amorphous SiO2 with 4.1 OH per nm², reaction [C11H19O2]* + Ru(tmm)(CO)3 → [C11H19O2]Ru(tmm)(CO)2* + CO (Ru(tmm)(CO)3 = tricarbonyl(trimethylenemethane)ruthenium) at a full inhibitor layer of 2,2,6,6-tetramethyl-3,5-heptanedione (enol) (bound by Hthd + OH* → C11H19O2* + H2O; 1.4 per nm²), less one molecule per cell,, 1.45 nm² cell, gas at 10 Pa by transition-state theory on optB88-vdW//r²SCAN+rVV10 (remark: not checked against measurements; from a constrained structure, not a true saddle; one patch of a glass that a learned potential made; the final products' energy is unknown; the slab has a lower form; with estimated vibrations) => log10 of the net rate per site in s⁻¹, ignoring competing reactions (150 °C) -39.9, log10 of the net rate per site in s⁻¹, ignoring competing reactions (250 °C) -32.5, log10 of the net rate per site in s⁻¹, ignoring competing reactions (350 °C) -27.5